Simulation summary

zinc-blende InAs in F-43m (+1.2% biaxial strain in the (111) plane) was studied in PBEsol, where its lowest optical phonon at the zone centre (negative if imaginary) equals 203.5 cm⁻¹. Within r2SCAN, the gallium aluminum nitride Ga₅AlN₆ in P3m1 (-1.2% (101̄0) biaxial strain) is found to have a lowest optical phonon at the zone centre (negative if imaginary) of 80.34 cm⁻¹, a mean electronic relative permittivity of 5.128 and a long-wavelength refractive index (mean over directions) of 2.264.